DFT results

Within GGA-PBEsol, Ca2NbO6Sc (space group Pmm2) (remark: doubtful) is found to have a hole conductivity effective mass (directional harmonic mean) of 1.569 m₀.
Within r²SCAN, cubic AlBiO3 (remark: doubtful) is found to have a hole conductivity effective mass (directional harmonic mean) of 1.210 m₀.
Ge2Sc2O5 (space group P-3m1) was studied in rev-vdW-DF2 (remark: doubtful), where its hole conductivity effective mass (directional harmonic mean) equals 1.822 m₀.
Within LDA, CuPt-ordered InGaP2 (space group R3m) (+3% biaxial strain in the (0001) plane) is found to have a hole conductivity effective mass (directional harmonic mean) of 0.346 m₀, an elastic strain energy of 19.01 meV atom⁻¹ and an average in-plane normal stress (+ tensile, − compressive) of 4.486 GPa.
Within GGA-PBE, wurtzite BP is found to have a hole conductivity effective mass (directional harmonic mean) of 0.363 m₀, an arithmetic mean of the Voigt and Reuss shear moduli of 163.0 GPa, a VRH Young's modulus of 366.4 GPa, a single-crystal elastic constant C11 of 402.9 GPa and a single-crystal elastic constant C12 of 56.79 GPa. Experimentally, BP (F-43m) has a shear modulus of 136 GPa and a Young's modulus of 324 GPa.
Within r²SCAN, Ba2O6TiZr (space group Fm-3m) (at 7.5 GPa) (remark: doubtful) is found to have a hole conductivity effective mass (directional harmonic mean) of 1.210 m₀.
Within LDA, GeMnO3 ilmenite (at 20 GPa) (remark: doubtful) is found to have a hole conductivity effective mass (directional harmonic mean) of 2.443 m₀.
Within GGA-PBE, MgO6Zn5 (space group Cm) (+3.6% uniaxial strain along [001], other dimensions held) is found to have a hole conductivity effective mass (directional harmonic mean) of 0.542 m₀, an elastic strain energy of 8.307 meV atom⁻¹ and a σ_uniaxial (tensile > 0) of 6.211 GPa.
BaO6SrTi2 (space group I4mm) (+2.4% biaxial strain in the (001) plane, other dimensions held) was studied in GGA-PBEsol (remark: doubtful), where its hole conductivity effective mass (directional harmonic mean) equals 1.192 m₀.
Within SCAN, ordered Ge0.5Si0.5O2 (space group P321) (+2% biaxial strain in the (0001) plane) (remark: doubtful) is found to have a hole conductivity effective mass (directional harmonic mean) of 2.235 m₀.
O2Ti-II (-1% uniaxial strain along [010]) was studied in GFN1-xTB (tight binding), where its hole conductivity effective mass (directional harmonic mean) equals 1.027 m₀, its elastic strain energy equals 0.565 meV atom⁻¹ and its σ_uniaxial (tensile > 0) equals -1.867 GPa. Experimentally, unstrained O2Ti (anatase, I41/amd) has a hole mass of 0.8 m_e (298 K).
Within GGA-PBE, ordered MoSe1.5Te0.5 (space group P3m1) (-2.4% biaxial strain in the (0001) plane) is found to have a hole conductivity effective mass (directional harmonic mean) of 1.873 m₀.
Within GGA-PBE, h-BN (-3% uniaxial strain along [11-20]) is found to have a hole conductivity effective mass (directional harmonic mean) of 0.961 m₀.
MgCdSSe (space group R3m) (+2.25% uniaxial strain along [11-20]) was studied in GGA-PBEsol, where its hole conductivity effective mass (directional harmonic mean) equals 0.387 m₀, its elastic strain energy equals 1.721 meV atom⁻¹ and its σ_uniaxial (tensile > 0) equals 1.007 GPa.
Within GGA-PBEsol, HfO6Si2 (space group C222) (at 3 GPa) (remark: doubtful) is found to have a hole conductivity effective mass (directional harmonic mean) of 1.820 m₀.
Within GGA-PBEsol, HfO8Ti2Zr (space group Pmm2) is found to have a hole conductivity effective mass (directional harmonic mean) of 1.786 m₀.
ferruccite (BF4Na) was studied in GGA-PBE (remark: doubtful), where its hole conductivity effective mass (directional harmonic mean) equals 7.462 m₀.
AlNbO6Sr2 (space group P4/mmm) (-3% biaxial strain in the (100) plane) was studied in PW91 (remark: doubtful), where its hole conductivity effective mass (directional harmonic mean) equals 1.241 m₀.
Within GGA-PBE, AlS6Ti2Tl (space group Pmm2) (remark: doubtful: it relaxed to a cell whose proportions differ from the given one's by over 8%) is found to have a hole conductivity effective mass (directional harmonic mean) of 2.007 m₀, an arithmetic mean of the Voigt and Reuss shear moduli of 11.39 GPa and a VRH Young's modulus of 28.35 GPa.
GeSi7C8 (space group P3m1) was studied in r²SCAN, where its hole conductivity effective mass (directional harmonic mean) equals 0.605 m₀.
Within TPSS, CsCuO2 (space group Cmcm) (-1.5% biaxial strain in the (001) plane) (remark: doubtful) is found to have a hole conductivity effective mass (directional harmonic mean) of 3.405 m₀.
Within GGA-PBE, Al2PAs (space group Cm) (-1.6% biaxial strain in the (001) plane) is found to have a hole conductivity effective mass (directional harmonic mean) of 0.299 m₀, an elastic strain energy of 6.185 meV atom⁻¹ and an average in-plane normal stress (+ tensile, − compressive) of -2.814 GPa.
Al2As6Ga3In (space group P3m1) was studied in TPSS, where its hole conductivity effective mass (directional harmonic mean) equals 0.149 m₀.
Within GGA-PBEsol, BeS2 (space group Cccm) (+4.5% biaxial strain in the (001) plane) is found to have a hole conductivity effective mass (directional harmonic mean) of 0.302 m₀, an elastic strain energy of 25.91 meV atom⁻¹ and an average in-plane normal stress (+ tensile, − compressive) of 4.051 GPa.